Simulation summary

Q: What does DFT (PBEsol) give for a neutral oxygen vacancy (next to 4 Mg and 2 Ni) in Mg6CrNiO8 (space group P4/mmm, tetragonal) (32-site supercell, all Δμ = 0 relative to the elemental phases)?
A: The E_f is 4.81 eV.

Q: What does rev-vdW-DF2 give for neutral palladium on the titanium site in Ti6IrPd (space group Pm-3, cubic) (32-site supercell, all Δμ = 0 relative to the elemental phases) (remark: doubtful: it includes the strain energy of another functional's geometry)?
A: The E_f is -0.82 eV.

Q: What does PET-OMat-S+D3(BJ) (machine-learned potential) give for a neutral lead vacancy (site 2 of 2) in Cs3RbCd2Pb2 (space group Pm, monoclinic) (32-site supercell, all Δμ = 0 relative to the elemental phases)?
A: The E_f is 1.18 eV.

Task: estimate the r2SCAN+rVV10 result for a neutral indium vacancy (site 1 of 2) in Sc3In2Al3N8 (space group P3m1, trigonal) (48-site supercell, all Δμ = 0 relative to the elemental phases).
Answer: E_f 6.25 eV